Calculated properties

- monoclinic ZrO2 (P21/c), Ge on Zr's site next to Ge on Zr's site, charge +1, spin 1/2, about Ci symmetry, nucleus: Zr with 7 O at 2.04 to 2.29 Å, 4.81 Å from the atom with the most spin, mean of 2 alike: r2SCAN on HSE06 geometries (remark: the isotropic part is numerically unsure by about 3 MHz; the isotropic part lacks core polarization; in a test radical the isotropic part was over 25% off the all-electron value) isotropic ⁹¹Zr hyperfine coupling a 0.56 MHz